Simulation summary

Calculations on interstitial potassium (K_i) in Ge4Se3S in P-1, no. 2 (alloy with an ordered atomic arrangement) with DFT-HSE06 (remark: this charge state isn't settled) yield a distance from the K atom to its nearest neighbour, S (charge +1) of 2.68 Å.